Calculated properties

Within r2SCAN meta-GGA, GdAl22O34(001) surface (space group P-1, triclinic) (top layer 2 Al, then 8 O, from the bulk band edges) is found to have an ionization potential (IP) of 3.15 eV.